periclase (magnesium monoxide), N_O–Li_Mg center, charge -1, spin 1/2, about C4v symmetry, nucleus: Li with 5 O at 2.04 to 2.17 Å and 1 N at 2.23 Å, part of the defect, 2.23 Å from the atom with the most spin
functional: HSE06
⁷Li A-tensor eigenvalue with the smallest absolute value: 5.20 MHz
⁷Li A-tensor eigenvalue with the second-largest absolute value: 5.20 MHz
A(⁷Li) principal value (largest in magnitude): 16.2 MHz